Computed values

r²SCAN+D4 run on Bi2In2As3Br3 (Cm), sheet, 1 layer (remark: doubtful: it includes the strain energy of another functional's geometry) finished: formation energy per atom = -0.41 eV atom⁻¹
AM05 run on orthorhombic TiSiO4 (Cmmm, no. 65) (remark: doubtful) finished: orientationally averaged electronic relative permittivity ε_r,∞ = 5.836, long-wavelength refractive index n_∞ averaged over polarisation directions = 2.416
revTPSS run on orthorhombic Si3HfO8 (Pmmm, no. 47) (remark: doubtful: it includes the strain energy of another functional's geometry) finished: formation energy per atom = -2.74 eV atom⁻¹
DFT (PBE) run on PtCoO2 (R-3m), neutral Pt-on-Co antisite, 28-atom cell, from the pure elements (remark: doubtful: it includes the strain energy of another functional's geometry) finished: formation energy E_f = 4.06 eV
DFT (PBEsol) run on orthorhombic TaWN2 (Pmm2, no. 25), substitutional Cl on the N site (next to 4 Ta and 2 W), 1 out of 16 finished: energy of substitution = 5.94 eV
hybrid DFT (HSE06) run on tetragonal ordered Sn0.5Ge0.5O2 (I41md, no. 109), (1 1 0)-oriented surface, 4.7 Å thin film finished: calculated bandgap = 3.51 eV
r²SCAN+rVV10 run on orthorhombic ThOs2B2 (Fddd, no. 70), substitutional Ir on the Os site, 25% Ir-doped finished: average DOS within approximately ±0.4 eV of the Fermi level = 0.406 states/eV per atom
DFT (PBE) run on monoclinic MnVO4 (P21/c, no. 14), (0 0 1)-oriented surface, 7.3 Å thin film finished: net magnetization = 0.67 μB per atom
PBE+D3(BJ) run on monoclinic Hf2ZrSe4Te2 (C2/m, no. 12), substitutional Sb on the Se site (next to 2 Hf and 1 Zr), 12.5% Sb-doped finished: average DOS within approximately ±0.4 eV of the Fermi level = 0.310 states/eV per atom
DFT (PBE) run on rhombohedral ordered CdSn0.5Ge0.5O3 (R3, no. 146), neutral Ge vacancy defect, supercell size: 40 atoms (remark: doubtful: the moment doesn't fit the electron count, so bands are partly filled on this k-mesh) finished: net spin magnetic moment per cell = 3.871 μB, maximum local spin moment = 0.320 μB
DFT (PBEsol) run on orthorhombic CsCuO (Cmcm, no. 63), (1 0 0)-oriented surface, 11.8 Å thin film finished: EA = 1.44 eV
hybrid DFT (HSE06) run on tetragonal Na2CuInP2 (P-4m2, no. 115) finished: calculated E_g (direct) = 0.792 eV
DFT (PBEsol) run on AlGa3P2Br2, sheet finished: WF = 5.30 eV
PBE+D3(BJ) run on hexagonal MoVS2Se2 (P-6m2, no. 187), neutral vanadium vacancy defect, supercell size: 24 atoms, reference: pure elements finished: formation energy E_f = 5.40 eV
PET-OMAD-S (machine-learned potential) run on karrooite (MgTi2O5), (0 0 1)-oriented surface, 5.1 Å thin film finished: specific surface energy = 1.35 J/m2
DFT (r2SCAN) run on monoclinic ordered Al1.5Ga1.5As2Bi (Cm, no. 8) finished: cell length a = 7.220 Å, unit cell dimension b = 12.49 Å, length of lattice vector c = 7.219 Å